{"compound": "amorphous C86Si14 at 2.737 g/cm³", "method": "r2SCAN+rVV10", "remark": "a learned potential made the glass", "specific heat capacity in the harmonic approximation at 500 K [J g⁻¹ K⁻¹]": 1.14, "specific heat capacity in the harmonic approximation at 600 K [J g⁻¹ K⁻¹]": 1.27}
{"compound": "amorphous 61.4HfO₂–13.6Nb₂O₅–25ZrO₂ (mol%)", "method": "r2SCAN+rVV10", "remark": "a learned potential made the glass", "specific heat capacity in the harmonic approximation at 500 K [J g⁻¹ K⁻¹]": 0.401, "specific heat capacity in the harmonic approximation at 600 K [J g⁻¹ K⁻¹]": 0.415}
{"compound": "SiYON glass (32.5 at.% Si, 3.2 at.% Y, 53.4 at.% O and 10.9 at.% N)", "method": "r2SCAN+rVV10", "remark": "a learned potential made the glass", "specific heat capacity in the harmonic approximation at 500 K [J g⁻¹ K⁻¹]": 0.891, "specific heat capacity in the harmonic approximation at 600 K [J g⁻¹ K⁻¹]": 0.950}
{"compound": "amorphous Al₀.₆₈Mg₀.₃₂O₁.₀₂₅N₀.₂₁", "method": "r2SCAN+rVV10", "remark": "a learned potential made the glass", "specific heat capacity in the harmonic approximation at 100 K [J g⁻¹ K⁻¹]": 0.243, "specific heat capacity in the harmonic approximation at 150 K [J g⁻¹ K⁻¹]": 0.425, "specific heat capacity in the harmonic approximation at 200 K [J g⁻¹ K⁻¹]": 0.584, "specific heat capacity in the harmonic approximation at 250 K [J g⁻¹ K⁻¹]": 0.713, "specific heat capacity in the harmonic approximation at 300 K [J g⁻¹ K⁻¹]": 0.814, "specific heat capacity in the harmonic approximation at 400 K [J g⁻¹ K⁻¹]": 0.951}
{"compound": "amorphous As29Si22Ge19Se30", "method": "r2SCAN+rVV10", "remark": "a learned potential made the glass", "specific heat capacity in the harmonic approximation at 100 K [J g⁻¹ K⁻¹]": 0.225, "specific heat capacity in the harmonic approximation at 150 K [J g⁻¹ K⁻¹]": 0.283, "specific heat capacity in the harmonic approximation at 200 K [J g⁻¹ K⁻¹]": 0.317, "specific heat capacity in the harmonic approximation at 250 K [J g⁻¹ K⁻¹]": 0.336, "specific heat capacity in the harmonic approximation at 300 K [J g⁻¹ K⁻¹]": 0.348, "specific heat capacity in the harmonic approximation at 400 K [J g⁻¹ K⁻¹]": 0.362}
{"compound": "amorphous 72.6ZrO₂–17.2Ta₂O₅–10.2Al₂O₃ (mol%)", "method": "r2SCAN+rVV10", "remark": "a learned potential made the glass", "specific heat capacity in the harmonic approximation at 500 K [J g⁻¹ K⁻¹]": 0.486, "specific heat capacity in the harmonic approximation at 600 K [J g⁻¹ K⁻¹]": 0.504}
{"compound": "amorphous 87SiO₂–7.3Al₂O₃–5.6La₂O₃ (mol%)", "method": "r2SCAN+rVV10", "remark": "a learned potential made the glass; the cells have voids", "specific heat capacity in the harmonic approximation at 500 K [J g⁻¹ K⁻¹]": 0.830, "specific heat capacity in the harmonic approximation at 600 K [J g⁻¹ K⁻¹]": 0.882}
{"compound": "amorphous Si₀.₆₁Al₀.₂₇B₀.₁₂O₁.₄₅₁N₀.₂₃₆", "method": "r2SCAN+rVV10", "remark": "a learned potential made the glass", "specific heat capacity in the harmonic approximation at 500 K [J g⁻¹ K⁻¹]": 1.00, "specific heat capacity in the harmonic approximation at 600 K [J g⁻¹ K⁻¹]": 1.07}
{"compound": "amorphous Bi55Zr23Ta22 oxide", "method": "r2SCAN+rVV10", "remark": "a learned potential made the glass", "specific heat capacity in the harmonic approximation at 500 K [J g⁻¹ K⁻¹]": 0.315, "specific heat capacity in the harmonic approximation at 600 K [J g⁻¹ K⁻¹]": 0.323}
{"compound": "amorphous 36ZrO₂–35SiO₂–23HfO₂–6TiO₂ (mol%)", "method": "r2SCAN+rVV10", "remark": "a learned potential made the glass", "specific heat capacity in the harmonic approximation at 100 K [J g⁻¹ K⁻¹]": 0.171, "specific heat capacity in the harmonic approximation at 150 K [J g⁻¹ K⁻¹]": 0.263, "specific heat capacity in the harmonic approximation at 200 K [J g⁻¹ K⁻¹]": 0.337, "specific heat capacity in the harmonic approximation at 250 K [J g⁻¹ K⁻¹]": 0.395, "specific heat capacity in the harmonic approximation at 300 K [J g⁻¹ K⁻¹]": 0.439, "specific heat capacity in the harmonic approximation at 400 K [J g⁻¹ K⁻¹]": 0.501}
{"compound": "amorphous As₂₆Ge₂₁Te₄₃Se₁₀", "method": "r2SCAN+rVV10", "remark": "a learned potential made the glass", "specific heat capacity in the harmonic approximation at 500 K [J g⁻¹ K⁻¹]": 0.252, "specific heat capacity in the harmonic approximation at 600 K [J g⁻¹ K⁻¹]": 0.253}
{"compound": "amorphous B37Si32Ca31 oxide", "method": "r2SCAN+rVV10", "remark": "a learned potential made the glass", "specific heat capacity in the harmonic approximation at 100 K [J g⁻¹ K⁻¹]": 0.305, "specific heat capacity in the harmonic approximation at 150 K [J g⁻¹ K⁻¹]": 0.460, "specific heat capacity in the harmonic approximation at 200 K [J g⁻¹ K⁻¹]": 0.585, "specific heat capacity in the harmonic approximation at 250 K [J g⁻¹ K⁻¹]": 0.688, "specific heat capacity in the harmonic approximation at 300 K [J g⁻¹ K⁻¹]": 0.773, "specific heat capacity in the harmonic approximation at 400 K [J g⁻¹ K⁻¹]": 0.903}